Computed values

- unsupported 8-cation-layer (011) slab cleaved from ferroelectric o-ZrO$_{2}$ (Pca21), bulk P along [001], 3 surface oxygen per face per 38 Å² cell replaced, each by 2 fluorine atoms: r2SCAN on r2SCAN+rVV10 geometries (remark: not checked against measurements; includes the effect of the field from its faces' net charge) surface excess energy per unit area, averaged over the top and bottom surfaces and referenced to the crystal and free HF and H$_{2}$O at 0 K -0.821 J/m², relative energy (references: monoclinic P21/c bulk, free HF and free H$_{2}$O, 0 K) -192.3 meV per cation
- freestanding (112)-oriented tetragonal Hf$_{0.5}$Zr$_{0.5}$O$_{2}$ (P42/nmc) thin film with a thickness of 8 cation layers, orientation given in the axes of a 3.6 × 3.6 × 5.2 Å cell, Hf planes alternating with Zr planes, both faces clean: HSE06 on r2SCAN+rVV10 geometries (remark: not checked against measurements; the film left that phase as it relaxed, and what it became depends on the search) slab energy in excess of the bulk crystal divided by the total area of both surfaces 1.393 J/m², total energy relative to the bulk m-phase (P21/c) 523.4 meV per cation, magnitude of the vacuum-level step across the film 0.01 eV
- a free-standing (101) film of 8 cation layers cut from polar orthorhombic (Pca21) HfO2, polar axis c, with 3 × (O replaced by 2 F) on each face per 36 Å² cell: r2SCAN on r2SCAN+rVV10 geometries (remark: not checked against measurements; includes the effect of the field from its faces' net charge; it may have no barrier to the lower form; only metastable) surface excess energy per unit area, averaged over the top and bottom surfaces and referenced to the crystal and free HF and H$_{2}$O at 0 K -0.841 J/m², relative energy (references: monoclinic P21/c bulk, free HF and free H$_{2}$O, 0 K) -177.1 meV per cation, oxygen-to-fluorine substitution energy of the bare film per O replaced by 2 F (reactant HF, byproduct H$_{2}$O, negative if favorable) -2.226 eV
- C2/m β-Ga$_{2}$O$_{3}$ as a free-standing (001) film of 2 cation layers, Miller indices referred to a 12.2 × 3.0 × 5.8 Å cell, clean surface: HSE06 on r2SCAN+rVV10 geometries (remark: not checked against measurements; the film left that phase as it relaxed, and what it became depends on the search) slab energy in excess of the bulk crystal divided by the total area of both surfaces 0.749 J/m², energy relative to the bulk β (C2/m) phase 435.5 meV per cation, magnitude of the vacuum-level step across the film 0.00 eV
- wurtzite ZnO (0001) slab model (space group P63mc, 4 cation layers, no substrate), bare, faces named by its polarization as cut: HSE06 on r2SCAN+rVV10 geometries (remark: not checked against measurements; the film left that phase as it relaxed, and what it became depends on the search) slab energy in excess of the bulk crystal divided by the total area of both surfaces 1.165 J/m², energy difference ΔE relative to the bulk P63mc wurtzite polymorph 328.7 meV per cation, vacuum level step across the film (positive-polarization side minus negative-polarization side) 0.00 eV